Calculated properties

compound & symmetry & system & functional & V/N [A^3/atom] \\
\hline
LaCd2SnGe & No. 107 & - & HISS & 24.9 \\
Nb8Ag & No. 139 & -0.5% biaxial strain in the (001) plane & PET-OMat-S (machine-learned potential) & 18.2 \\